Calculated properties

Crystal & Symmetry & Method & Density-of-states mass of conduction electrons [mₑ] & Effective density of states for electrons at room temperature [cm⁻³] & Energy separation between the two lowest conduction bands [eV] & Valence-band hole effective mass [mₑ] & Hole DOS effective mass [mₑ] & Effective density of states in the valence band at room temperature [cm⁻³] \\
\hline
TlHSeO4 & P21/m & r2SCAN & 0.74 & 1.6e+19 & 0.00 & 2.1 & 6.4 & 4e+20 \\